Computed values

- clean Si(001)-2×1 with −1.5% in-plane biaxial strain, neutral In atom on Si's site, 2.29 nm² slab cell: r2SCAN+rVV10 (remark: this method missed its lab check; may include the trapping of the dopant's carrier) E_seg(9→1), top layer, negative = favourable -1.53 eV, segregation energy from the ninth to the second atomic layer, negative if favourable -0.97 eV, layer-9-to-layer-3 segregation energy, inter-row position, negative values favour segregation -0.54 eV, E_seg, 9th → 3rd layer, under a dimer row (negative if favorable) -1 eV, E(layer 4, between dimer rows) − E(layer 9) -0.37 eV, ΔE_seg (L9 → L6), <0 favourable -0.08 eV
- H_i in a-InGaZnO4 (quench rate 3 K/ps), total charge +1, hydroxyl O with neighbours Ga (1.84 Å) and Zn (2.02 Å), 1.95 Å between H and the next O: r2SCAN (remark: a learned potential made the glass; this method's wavenumbers just missed their lab check) harmonic O-H stretching frequency 3376 cm-1, r(O–H) 0.984 Å, Bader charge of H 0.63 e
- one NH3 molecule on free-standing monolayer h-BN with a four-atom hole (one N and its three neighbours) whose 6 rim atoms are replaced by O: RPBE-D3(0) on r2SCAN+rVV10 geometries (remark: r2SCAN+rVV10 missed its lab check on the few such cases measured) adsorption energy at the physisorption minimum (negative for binding) -0.280 eV
- tetragonal Al1 N2 Ti1 (I4_1/amd), V_Al–F complex: RPBE on rescaled r2SCAN geometries (remark: not checked against measurements; the lone vacancy reconstructs, with one Ti atom moved from its own site to a site of Al) base-10 logarithm of the number of vacancies per host atom needed to bind half of the fluorine atoms at 100 °C -13.3, base-10 logarithm of the number of vacancies per host atom needed to bind half of the fluorine atoms at 400 °C -7.5, base-10 logarithm of the number of vacancies per host atom needed to bind half of the fluorine atoms at 800 °C -4.7
- B- and P-doped silica glass with B:P:Si = 3:2:14 (simulated as Si28B6P4O75), one CO molecule, most stable site in a single supercell, center 3.15 Å from the nearest unperturbed host atom, shortest guest–host distance d(C–B) = 2.90 Å: r2SCAN on r2SCAN+rVV10 geometries (remark: not checked against measurements; the glass is a bond-switching model) insertion energy (from the gas phase, negative when bound) -0.10 eV
- wurtzite Al0.67Sc0.33N with Lu on 4.17% of the cation sites, stress-free, one quasi-random Al30Sc16Lu2N48 cell, single domain: r2SCAN (remark: not checked against measurements) C11 301 GPa, C12 147 GPa, C13 131 GPa, C33 199 GPa, C44 102 GPa
- parallel-plate capacitor of wurtzite-type AlN(0001) with both Al(111) plates grounded, film thickness 8 cation planes, face-centered cubic aluminum strained in-plane to match the film, atomically sharp interfaces, single-domain state: RPBE on r2SCAN+rVV10 geometries (remark: the same calculation in HSE06 missed its lab check; an electrode reconstructed) electron Schottky barrier height with polarization pointing away from the interface 1.92 eV, φBn at the interface where P points from the film into the electrode 2.00 eV, hole Schottky barrier height with polarization pointing away from the interface 2.42 eV, p-type Schottky barrier with polarisation pointing towards the interface 2.35 eV
- SiN(CH3)2* + H* → HN(CH3)2* + Si* on the silicon-terminated (10-12) surface of TaSi2: harmonic transition-state theory on optB88-vdW//rev-vdW-DF2 (remark: the same calculation in rev-vdW-DF2 missed its lab check on barriers; the saddle is only one stage's, and another may be higher; DFT didn't follow the whole path) log10 k_fwd (s⁻¹ per site, unit coverages) at 200 °C -1.3, log10 k_fwd (s⁻¹ per site, unit coverages) at 300 °C 1.3, log10 k_fwd (s⁻¹ per site, unit coverages) at 400 °C 3.1, log10 kb (s⁻¹ per site, unit coverages) at 300 °C 4.4
- amorphous In-Zn oxide (In:Zn = 1:5), Zn atom (bonded to 4 O at 1.91 to 2.11 Å) (the higher in coupling of 2 such), defect-free, quenched sample 2: HSE06 on r2SCAN geometries (remark: such values missed their lab check; a learned potential made the glass; the sign means little, as η is near 1) ⁶⁷Zn NQCC (C_Q) -20.2 MHz
- reaction Ti(CH3)(Cp)* → Ti(CH3)* + (Cp)* on Si-terminated C54-TiSi2(111): harmonic transition-state theory on r2SCAN+rVV10//rev-vdW-DF2 (remark: the same calculation in rev-vdW-DF2 missed its lab check on barriers) log10 of the forward rate constant in s⁻¹ at 200 °C -1.5, log10 of the forward rate constant in s⁻¹ at 300 °C 1.3, log10 of the forward rate constant in s⁻¹ at 400 °C 3.3
- Al(CH3)2_ads + MoO2I2_ads → Al(CH3)2I_ads + MoO2I_ads over Mo(321): r2SCAN+rVV10//rev-vdW-DF2 (remark: the same calculation in rev-vdW-DF2 missed its lab check; the barrier may be too low, as DFT didn't follow the whole path; only an estimate, as no saddle converged; the top lies below the separated reactants or products) activation barrier with respect to the separately adsorbed reactants 0.21 eV
- pristine p(2×2) Si(100) with tilted dimers versus an amorphous SiO2 surface with a coverage of 4.1 OH per nm², initial uptake of SiH3Cl with no inhibitor, precursor gas at 10 Pa: transition-state theory on HSE06-D3(BJ)//r2SCAN+rVV10 (no better than guessing on published processes) (remark: r2SCAN+rVV10 missed its lab check on sticking probabilities; first steps on ideal surfaces, not a film's selectivity; one patch of a glass that a learned potential made; the slab has a lower form; this approach missed its lab check on selectivity) log10 of the ratio of the uptake rate on bare Si to that on SiO2 at 400 °C 7.1, log10 of the ratio of the uptake rate on bare Si to that on SiO2 at 500 °C 6.3, log10 of the ratio of the uptake rate on bare Si to that on SiO2 at 600 °C 5.0
- gas-phase dissociative ionization e⁻ + MoCp(OMe)2 → Mo(OMe)2 + Cp⁺ + 2 e⁻: r2SCAN-D4//ωB97X-D3(BJ) (remark: not checked against measurements; a ground state's spin is unsure) thermochemical threshold at 0 K 12.01 eV
- a-Si3N4 surface at coverages of 4.3 nm⁻² for F and 4.3 nm⁻² for NH, reaction F* + aniline → NHPh* + HF, supercell area 1.16 nm², p_gas = 10 Pa: transition-state theory on ωB97M-V//r2SCAN+rVV10 (remark: r2SCAN+rVV10 missed its lab check on sticking probabilities; its edge-sharing tetrahedra may be unusually reactive; one patch of a glass that a learned potential made; the slab has a lower form; with estimated vibrations) log10 k_fwd (k_fwd in s⁻¹, adsorbed reactant) at 250 °C -1.9
- Sc-substituted polar orthorhombic ZrO2 with Sc on 6.25% of cation sites and 1.56% of the O sites vacant to compensate it, epitaxial constraint: polar phase (111), biaxial strain +1%, orientation of lowest energy for this phase, 1 SQS, Zr30Sc2O63: r2SCAN+rVV10 (remark: not checked against measurements) calculated band gap (counting any defect levels) 3.8 eV
- Br⁻ formation from gas-phase SnF3Br⁻ by neutral loss of SnF3: ωB97M-V//ωB97X-D3(BJ) (remark: not checked against measurements) dissociation energy at 0 K 2.32 eV
- clean W(110) surface, reaction Mo(C6H6)2 → C12H11Mo* + H* (by C-H scission) at a full inhibitor layer of acetylacetone (enol) (bound by Hacac → C5H7O2* + ½ H2; 2.7 per nm²), lateral cell area: 1.48 nm²: rev-vdW-DF2//r2SCAN+rVV10 (remark: not checked against measurements; a structure isn't fully relaxed) final-state energy with products adsorbed, relative to reactants at infinite separation 2.23 eV
- organosilicate glass (SiCOH) with one methyl group to three Si (modelled as Si30C10O55H30), one CO molecule, at one cell's bottleneck, centred 1.69 Å from the nearest atom of the undisturbed glass, closest contact O to H 2.41 Å, at the transition state: r2SCAN+rVV10 (remark: the glass is a bond-switching model) atoms-in-molecules (AIM) net molecular charge -0.02 e, molecular bond length 1.137 Å, largest atomic displacement u_max (glass atoms only) 1.83 Å, host strain energy 0.40 eV
- the reaction BH2Cl* → BH2* + Cl* on Ir(111): optB88-vdW//rev-vdW-DF2 (remark: not checked against measurements) reaction energy at infinite separation of the adsorbed species -0.07 eV
- gas-phase reaction MoF4 + NH3 → MoF3(NH2) + HF: ωB97M-V//PBE0-D3(BJ) (remark: not checked against measurements) heat of reaction at 298 K (ΔH, negative if exothermic) 37.8 kJ mol⁻¹, reaction free energy at 298 K and 1 bar 34 kJ mol⁻¹, reaction free energy at 500 K and 1 bar 30 kJ mol⁻¹, reaction free energy at 700 K and 1 bar 26 kJ mol⁻¹
- diamond cubic elemental silicon, B interstitial, net magnetization 0 μB (q = +1), 1 μB (q = 0): HSE06 (remark: one charge is never the lowest (negative U)) configuration-coordinate difference ΔQ between the q = +1 and q = 0 equilibrium geometries 4.78 amu^½ Å, maximum atomic displacement between charge states +1 and 0 0.57 Å
- electron-induced dipolar dissociation of gaseous V(NH2)3 into V(NH2)2⁺ and NH2⁻: ωB97M-V//ωB97X-D3(BJ) (remark: not checked against measurements) thermochemical threshold at 0 K 9.69 eV
- gas-phase insertion Si(CH3)3(N(CH3)2) + SiH2 → CH3N(CH3)Si(CH3)2SiH2CH3: transition-state theory with Eckart tunneling on CCSD(T)//ωB97X-D3(BJ) (remark: the same calculation in ωB97M-V missed its lab check on rates; may be far slower at low pressure) log10 k_HPL at 100 °C (k in cm³/molecule/s) -20.4, log10 k_HPL at 200 °C (k in cm³/molecule/s) -19.3, log10 k_HPL at 300 °C (k in cm³/molecule/s) -18.5, log10 k_HPL at 400 °C (k in cm³/molecule/s) -18.0
- gas-phase reaction Si(CH3)3(N(CH3)2) + cyclo[NHSiH2NHSiH2] → Si(CH3)3(cyclo[NSiH2NHSiH2]) + HN(CH3)2, second reactant: a molecular model of a silazane ring of two Si; surface modeled: silicon nitride: r2SCAN-D4//ωB97X-D3(BJ) (remark: not checked against measurements; a structure keeps a stray imaginary mode) enthalpy of activation at 298 K (singlet pathway, from separated reactants) 101.3 kJ mol⁻¹